First-principles data

Compound & Space group & System & Theory & E_form [eV] \\
\hline
ZnK₂Te₂ & C2/c & neutral missing tellurium atom (v(Te)), 30-atom supercell, elemental reference states & PBEsol & 2.58 \\